Q: What does DFT (LDA) give for CuCoSnSe₄ (space group Imma) (on the lattice of CuCoSnS4)?
A: The electronic DOS in a window of about ±0.4 eV centered on the Fermi energy is 0.299 states/eV per atom.

Task: estimate the hybrid DFT (HSE06) result for Zr₃TaSe₈ (space group R3̄m).
Answer: electronic DOS in a window of about ±0.4 eV centered on the Fermi energy 0.281 states/eV per atom

Q: What does DFT-PBEsol give for Mo₄SiGe (space group Pmc2₁)?
A: The electronic DOS in a window of about ±0.4 eV centered on the Fermi energy is 0.809 states/eV per atom, the polycrystalline shear modulus in the Voigt-Reuss-Hill approximation is 59.23 GPa, the Young's modulus (Voigt–Reuss–Hill average) is 163.5 GPa, the Poisson's ratio ν_H in the Hill approximation is 0.381, the polycrystalline longitudinal elastic wave velocity v_l is 5.800 km s⁻¹ and the polycrystalline shear wave velocity is 2.546 km s⁻¹.

Q: What does WC give for Sc₄NiPt₃Cu₄Sn₄ (space group P4̄3m) (+3% biaxial strain in the (001) plane)?
A: The electronic DOS in a window of about ±0.4 eV centered on the Fermi energy is 0.361 states/eV per atom.

Q: What does AM05 give for NbRu3O8 (space group C2/m)?
A: The electronic DOS in a window of about ±0.4 eV centered on the Fermi energy is 0.712 states/eV per atom.

Q: What does WC give for Zr₃Bi₂Sn (space group Cmcm)?
A: The electronic DOS in a window of about ±0.4 eV centered on the Fermi energy is 0.840 states/eV per atom.

Task: estimate the HSEsol result for Au₆Ge₅ (space group C2/m) (on the lattice of Au6Sn5).
Answer: electronic DOS in a window of about ±0.4 eV centered on the Fermi energy 0.360 states/eV per atom

Task: estimate the hybrid DFT (HSE06) result for Ga (space group R-3m).
Answer: electronic DOS in a window of about ±0.4 eV centered on the Fermi energy 0.171 states/eV per atom

Task: estimate the r2SCAN+rVV10 result for Li₃MgRe₂Pd₁₈ (space group I4mm).
Answer: electronic DOS in a window of about ±0.4 eV centered on the Fermi energy 0.902 states/eV per atom

Task: estimate the HSE12s result for MgMnRu₂ (space group R3̄m).
Answer: electronic DOS in a window of about ±0.4 eV centered on the Fermi energy 0.499 states/eV per atom, spin polarization around the Fermi energy -50.11 % and highest spin magnetic moment among all atomic sites 4.420 μ_B

Q: What does DFT (r2SCAN) give for Ir₂NiRhAl₂ (space group P4mm) (at 5 GPa)?
A: The electronic DOS in a window of about ±0.4 eV centered on the Fermi energy is 0.855 states/eV per atom.

Q: What does DFT-PBEsol give for Zr₂CrWTa₄C₈ (space group P1̄) (-1.5% biaxial strain in the (001) plane)?
A: The electronic DOS in a window of about ±0.4 eV centered on the Fermi energy is 0.342 states/eV per atom, the spin polarization around the Fermi energy is -0.28 %, the highest spin magnetic moment among all atomic sites is 1.614 μ_B, the strain energy is 10.31 meV/atom and the mean biaxial stress (tension positive) is -10.23 GPa.

Q: What does rVV10 give for VPt4Se8Te2 (space group P3m1)?
A: The electronic DOS in a window of about ±0.4 eV centered on the Fermi energy is 0.420 states/eV per atom, the spin polarization around the Fermi energy is 36.26 %, the polycrystalline shear modulus in the Voigt-Reuss-Hill approximation is 24.82 GPa, the Young's modulus (Voigt–Reuss–Hill average) is 63.94 GPa, the second-order elastic constant C11 is 130.3 GPa and the second-order elastic constant C12 is 51.88 GPa.

Q: What does DFT (LDA) give for NbMoSe5 (space group P21/m)?
A: The electronic DOS in a window of about ±0.4 eV centered on the Fermi energy is 0.276 states/eV per atom.

Q: What does DFT-PBEsol give for SiCoGe (space group Pnma) (-1% uniaxial strain along [010])?
A: The electronic DOS in a window of about ±0.4 eV centered on the Fermi energy is 0.577 states/eV per atom, the strain energy is 0.694 meV/atom and the uniaxial stress σ (positive in tension) is -1.535 GPa.

Task: estimate the DFT (LDA) result for CaMnRuSi₂ (space group I4̄m2) (spins up-up-down).
Answer: electronic DOS in a window of about ±0.4 eV centered on the Fermi energy 0.742 states/eV per atom, spin polarization around the Fermi energy -6.09 %, highest spin magnetic moment among all atomic sites 1.947 μ_B and energy difference ΔE with respect to the FM-initialised solution 103.6 meV per Mn atom

Task: estimate the DFT (r2SCAN) result for Nb2VN3 (space group Cm) (-1.2% uniaxial strain along [100]).
Answer: electronic DOS in a window of about ±0.4 eV centered on the Fermi energy 0.262 states/eV per atom, strain energy 2.628 meV/atom and uniaxial stress σ (positive in tension) -6.797 GPa

Task: estimate the mTASK result for Sc₂PdPt (space group P4/mmm).
Answer: electronic DOS in a window of about ±0.4 eV centered on the Fermi energy 0.485 states/eV per atom

Q: What does DFT (r2SCAN) give for AgSi₂Bi₂As (space group Cc)?
A: The electronic DOS in a window of about ±0.4 eV centered on the Fermi energy is 0.219 states/eV per atom.

Q: What does DFT (r2SCAN) give for FeCoSi (space group Pnma) (+2.4% biaxial strain in the (010) plane)?
A: The electronic DOS in a window of about ±0.4 eV centered on the Fermi energy is 0.676 states/eV per atom, the spin polarization around the Fermi energy is -47.51 % and the highest spin magnetic moment among all atomic sites is 2.336 μ_B.

Q: What does hybrid DFT (HSE06) give for Rh₈Li₃ZnGe₄ (space group I4/mmm)?
A: The electronic DOS in a window of about ±0.4 eV centered on the Fermi energy is 0.194 states/eV per atom.

Task: estimate the DFT-PBEsol result for Cu₇S₅SeTe (space group R3m) (at 9 GPa).
Answer: electronic DOS in a window of about ±0.4 eV centered on the Fermi energy 0.620 states/eV per atom

Task: estimate the DFT-PBEsol result for Pt₂Ni (space group Immm) (spins ferromagnetic).
Answer: electronic DOS in a window of about ±0.4 eV centered on the Fermi energy 1.544 states/eV per atom, spin polarization around the Fermi energy -24.26 % and highest spin magnetic moment among all atomic sites 0.665 μ_B

Q: What does hybrid DFT (HSE06) give for IrAuCd₂In₂ (space group P4/mmm)?
A: The electronic DOS in a window of about ±0.4 eV centered on the Fermi energy is 0.389 states/eV per atom.